r²SCAN predicts that Sn3O2F2 in No. 36 has a modulus of elasticity in shear of 13 GPa and a Young's modulus of 31 GPa.
r²SCAN predicts that the neutral Cd vacancy (V_Cd) in calcium magnesium cadmium phosphide (Ca2Mg3CdP4) in No. 164 (at the Cd-rich extreme) has an energy of formation of 2.56 eV.
r²SCAN+rVV10 predicts that sodium bismuth telluride (Na3Bi4Te8) in No. 164 has a calculated band gap of 0.00 eV.
r²SCAN gives Cu at infinite dilution in TaWCN in No. 25 a solution energy of Cu of 2.30 eV, a copper solution energy E_sol at saturation of 2.30 eV, a Cu solute misfit volume ΔV of -2.0 Å^3 and a change in heat of solution ΔH_sol on going from the elemental reference to saturation of 0.00 eV.
GW (G₀W₀@HSE06) gives cesium silver hafnium telluride (CsAgHfTe3) in No. 63 (start: HSE06) a calculated band gap of 0.63 eV.
r²SCAN gives MgAl7Sb8 in F-43m a formation energy of -0.23 eV/atom.
r²SCAN predicts that hexagonal potassium lanthanum tetrafluoride in No. 174 has a formation energy of -4.02 eV/atom.
the study of adsorption in BEEF-vdW (on RPBE's structures) predicts that the (130) surface plane of hafnium zirconium aluminum nitride (Hf2ZrAlN) in No. 63 has a σ_BEEF-vdW(ΔE_ads(O)) of 0.28 eV.
r²SCAN+rVV10 gives K2BeTiO4 in Pca21 an incompressibility of 72 GPa.
r²SCAN gives the (210) surface of Fe2PtSi in F-43m an E_surf of 1.86 J m-2.
r²SCAN gives the (010) surface plane of barium platinum arsenide (BaPtAs2) in No. 63 an E_surf of 0.57 J m-2.
r²SCAN predicts that Y2OS2 in Pnma has a crystal density of 4.29 g cm⁻³ and an E_coh per atom of 6.35 eV/atom.
r²SCAN gives YAl3C3 in Pbca a calculated band gap of 0.26 eV.
r²SCAN predicts that CsNb3Sn5 intermetallic in No. 191 has a V/N of 31.0 Å3/atom.
r²SCAN+rVV10 predicts that magnesium bromide (Mg7Br12) in No. 148 has a formation energy of -1.49 eV/atom.
r²SCAN predicts that lutetium yttrium oxide (LuYO2) in No. 166 has a mean surface energy of the equilibrium morphology of 1.05 J m-2, a Wulff area fraction of the main facet family of 70 %, an ECS flatness of 1, an elongation ratio of the Wulff shape of 1.32, a particle sphericity from the Wulff construction of 0.89 and a formation energy at a particle size of 5 nm of -3.005 eV/atom.